Simulation summary

compound & symmetry & system & theory & remark & result \\
\hline
Ir(100): BHOC(CH$_3$)(CHC(CH$_3$)(O))* -> BOC(CH$_3$)(CHC(CH$_3$)(O))* + H* & - & - & harmonic transition-state theory on r2SCAN+rVV10//rev-vdW-DF2 & the same calculation in rev-vdW-DF2 missed its lab check on barriers; the saddle is mainly another motion than the bond's breaking & log10 of the forward rate constant in s⁻¹ (200 °C) 11.8; log10 of the forward rate constant in s⁻¹ (300 °C) 12.0; log10 of the forward rate constant in s⁻¹ (400 °C) 12.1; log10 of the backward rate constant in s⁻¹ (300 °C, per site at unit coverages) 1.3 \\
Ta$_2$N (ditantalum nitride) & P$\bar{3}$m1 & freestanding (0001) thin film (t = 0.49 nm), 3 atomic layers, both faces Ta-terminated and cut 1.26 Å above the next N layer & RPBE on rescaled r2SCAN geometries & not checked against measurements & excess energy over the bulk crystal (0 K) 0.977 eV/atom; excess energy per nominal surface area (0 K) 2.82 J/m² \\
post-reaction complex for the gas-phase ligand metathesis SnH$_3$(CH$_3$) + AlH$_3$ → SnH$_4$ + AlH$_2$(CH$_3$) & - & singlet & r2SCAN-D4//ωB97X-D3(BJ) & not checked against measurements & enthalpy at 298 K relative to the separated reactants -52.6 kJ/mol \\
α-quartz silica & P3$_2$21 & H–S defect pair ($\mathrm{H_{i}}$–$\mathrm{S_{O}}$), net spin 1 μB at charge 0 and 0 μB at charge -1, in a metastable form at charge -1 & DFT-r2SCAN & one charge is never the lowest (negative U); this method missed its lab check & transition level above valence band (0/-1) 3.96 eV; transition level below conduction band (0/-1) 2.65 eV \\
near-interface Ge dangling bond with three O back-bonds at GeO$_2$/Ge(001) & - & 3.7 Å into the amorphous GeO2 from interface 2, total charge 0, reaction: Ge-H + NH3 → Ge-NH2 + H2 & r2SCAN+rVV10 & one path at one site in one model; the bonds that change differ from those named; not checked against measurements & energy of the initial state relative to the neutral passivated site alone and NH3 in the gas -0.18 eV \\
the reaction SiH2CH3* → SiHCH3* + H* on Si-terminated HfSi(210) (axes b < c < a) & - & - & harmonic transition-state theory on RPBE//rev-vdW-DF2 & - & log10 of the forward rate constant in s⁻¹ (200 °C) 10.6; log10 of the forward rate constant in s⁻¹ (300 °C) 11.0; log10 of the forward rate constant in s⁻¹ (400 °C) 11.4; log10 of the backward rate constant in s⁻¹ (300 °C, per site at unit coverages) 11.9 \\
excess Sn atom dissolved in porous OSG (SiCOH) at two methyl groups per three Si & - & Fermi level at mid-gap & DD-PBE0 on r2SCAN geometries & not checked against measurements; the glass is a bond-switching model; a higher charge may be more stable; no lower charge was tried & most stable charge state 1 e \\
β-silicon nitride & P6$_3$/m & Sr substitutional on Si (SrSi), charge -2, Sr relaxed off the site, like an interstitial beside a vacancy, no free-carrier scattering, 1e20 defects/cm³, averaged over directions & r2SCAN + T-matrix and Boltzmann transport & this method missed its lab check on dopants that give free carriers; the defect's scattering is probably a little low; this method makes the pure crystal's conductivity far too high & lattice thermal conductivity at 300 K (with only the defect's force-constant change) 78.2 W/(m K) \\
Cu(111) (clean surface) & - & surface Cu atom (bonded to 9 Cu, and to C of the adsorbate; 0.2 Å above the adsorbate-free surface's top heavy atom; one of 2 alike) beside the adsorbed product of the step W(CO)6 → W(CO)5* + CO*, coverage 1.14 per nm² & r2SCAN on r2SCAN+rVV10 geometries & the product may have lower forms & Bader charge of Cu (ground state) 0.06 e; Bader charge of Cu (with the core hole, counting its charge) 0.55 e \\
Cu(CH3C(O)CHC(CH2)O) adsorbed on Al/Cu-terminated θ-CuAl2(101) & - & - & r2SCAN+rVV10//rev-vdW-DF2 & the same calculation in rev-vdW-DF2 missed its lab check; some starts fell apart, so it may be short-lived & formation energy (against Cu(s), CH4(g), H2O(g) and H2(g)) 4.76 eV \\
Au (gold) & Fm$\bar{3}$m & substitutional Ar on the Au site at the 1/2⟨110⟩ 60° dislocation, Burgers vector 1/2⟨110⟩, line along ⟨110⟩, glide plane (111), one defect per 8.7 Å of line & r2SCAN on PBEsol geometries & this method missed its lab check in other metals & binding energy to the dislocation (positive if they attract) 0.57 eV \\
hydroxylated monoclinic HfO2(-111), with 2.3 terminal OH and 2.3 bridging OH per nm² & - & Al atom (bonded to 3 N, and to O of the surface) of intact adsorbed Al(NMe2)3, coverage 0.76 per nm² & HSE06 ΔSCF on r2SCAN+rVV10 geometries & not checked against measurements & core-level Al 2p3/2 binding-energy shift (relative to Al bonded to 3 N in gaseous Al(NMe2)3) -0.39 eV \\
wet-etch step in which aqueous HF$_2$⁻ breaks the Si-O bond of the SiO$_2$ cluster model SiF$_3$-OSi(OH)$_3$ & - & 2 further explicit waters, etchant at 1 mol/L, associative path & LC-ωPBE-D3(BJ)/SMD//B3LYP-D4 & this method missed its lab check; the change with temperature is unreliable & log10 of the Eyring rate per bond in s⁻¹ (80 °C, 1 mol/L of etchant) 8.1 \\
c-boron nitride & - & Ag substitutional on B (AgB), in the growth that favours it most, with chemical potentials relative to the elements of 0 eV for Ag and -1.6 eV for B & r2SCAN with HSE06 band edges & not converged with the cell's size; not checked against measurements & formation energy with Fermi level at valence band top (charge -2) 18.89 eV \\
short-circuited Ir(111)/Hf$_{0.5}$Zr$_{0.5}$O$_2$(111)/Ir(111) capacitor with the film in the ferroelectric Pca2_1 phase & - & 6 cation planes thick, ordered alloy, fcc Ir strained to fit the film, abrupt single-domain model, polarization counted from cubic fluorite, with 1/2 N added for each outermost cation at its top interface, polarized toward the top interface, planes counted from the interface that the polarization points away from & r2SCAN+rVV10 & not checked against measurements & mean cation Bader charge in cation plane 1 2.61 e; mean cation Bader charge in cation plane 2 2.67 e; mean cation Bader charge in cation plane 3 2.67 e; mean cation Bader charge in cation plane 4 2.67 e; mean cation Bader charge in cation plane 5 2.67 e; mean cation Bader charge in cation plane 6 2.60 e \\
α-alumina & - & Mg–Cl defect pair (MgAl–ClO), charge 0 & DFT-r2SCAN & - & Bader charge of O (one atom 4.7 Å from the defect's centre) -1.67 e; Bader charge of O (one atom 5.0 Å from the defect's centre) -1.67 e \\